Calculated properties

| Formula | Case | Method | Remark | Change in transition-state energy from the clean surface, with both energies relative to the gas [eV] |
|---|---|---|---|---|
| reaction Co(Me-amd)2* → Co(CH3NC(CH2)NCH3)(Me-amd)* + H* on Si-terminated CoSi2(111) precovered with 6.1 Co per nm² | 1.49 nm² cell, Me-amd: N,N'-dimethylacetamidinate | optB88-vdW//rev-vdW-DF2 | the same calculation in rev-vdW-DF2 missed its lab check on clean surfaces' barriers; the program warned about an electronic state; the clean surface was searched harder than the layer; it binds differently on the clean surface | -0.26 |